Within PET-OMAD-S (machine-learned potential), w-BN in P63mc (-1% biaxial strain in the (10-10) plane) is found to have a minimum optical phonon frequency ω_min at the Γ point (imaginary modes negative) of 443.0 cm^-1.
BrCsF₂Tl in Imm2 was studied in PET-MAD-S 1.6 (machine-learned potential), where its minimum optical phonon frequency ω_min at the Γ point (imaginary modes negative) equals -42.24 cm^-1.
Within GGA-PBE, Ca₃NSb in Pm-3m is found to have a minimum optical phonon frequency ω_min at the Γ point (imaginary modes negative) of 105.6 cm^-1.
hcp Rh in P6₃/mmc (uniaxially strained by +0.8% along [11-20]) was studied in GGA-PBE, where its minimum optical phonon frequency ω_min at the Γ point (imaginary modes negative) equals 148.6 cm^-1.